Simulation summary

| Compound | Space group | Functional | Result |
|---|---|---|---|
| Cu15Ga4Ge | P4/mmm | DFT (r2SCAN) | atomic volume 12.2 Å3/atom |
| NaAlO2 | Pna21 | r²SCAN+rVV10 | bulk modulus K 90 GPa |